Computed values

K5AgS3 in #189 was studied in PET-OMat-S (machine-learned potential), where its lowest optical phonon at the zone centre (negative if imaginary) equals 37.31 cm⁻¹.